Crystal & System & Theory & Remark & Energy of the initial state relative to the neutral dangling bond alone and H2 in the gas [eV] & Energy of the transition state relative to the neutral dangling bond alone and H2 in the gas [eV] & Energy of the final state relative to the neutral dangling bond alone and H2 in the gas [eV] \\
\hline
HfO2/SiO2 on Si(110) & Si dangling bond (backed by three Si, a centre of the Pb family) near the interface, 0.8 Å into the Si from interface 4, the lower (110) face of Si against SiO2, total charge 0, reaction: Si• + H2 → Si-H + H & HISS & one path at one site in one model; the released atom ends up bonded, not free; the same calculation in HSE06 missed its lab check & 0.29 & 1.09 & 0.24 \\